First-principles data

| Formula | Space group | Functional | Result |
|---|---|---|---|
| tetragonal Cu4Pd8Y | I4/mmm | DFT (r2SCAN) | C11 252 GPa; C12 119 GPa; C13 122 GPa; C33 227 GPa; C44 45.1 GPa; C66 56.0 GPa |
| orthorhombic ZrInBa2Se5 | Cmc2_1 | r2SCAN+rVV10 | C44 20.5 GPa; C55 33.9 GPa; C66 26.2 GPa |
| tetragonal InCuSr2O3S | P4/nmm | DFT (r2SCAN) | C11 146 GPa; C12 99.5 GPa; C13 60.5 GPa; C33 122 GPa; C44 44.4 GPa; C66 49.9 GPa |
| tetragonal InZn2Rh4V | P4/mmm | DFT (r2SCAN) | C11 315 GPa; C12 119 GPa; C13 184 GPa; C33 234 GPa; C44 106 GPa; C66 68.3 GPa |